First-principles data

SrCa7Ti8O24(110) [I-4m2, #119]
functional: r²SCAN
surface formation energy: 1.16 J m-2

alpha-BeSO4
functional: r2SCAN+rVV10
enthalpy of formation: -2.02 eV atom⁻¹
measured: formation enthalpy = -1198 kJ/mol (298 K)

CuCdAlTe3 [C2221, #20]
functional: r2SCAN+rVV10
density: 5.52 g/cc
decomposition energy ΔEd (compound minus competing phases): 13 meV per atom
cohesive energy of the solid: 3.21 eV atom⁻¹

Ti4BN2(130) [Cmcm, #63]
functional: RPBE
H adsorption energy (RPBE): -1.242 eV